{"formula": "super-Cmcm InSb", "case": "neutral indium vacancy (site 1 of 2), 24-atom cell, In-rich growth conditions", "xc": "PET-OMAD-S (machine-learned potential)", "E_f [eV]": 0.79}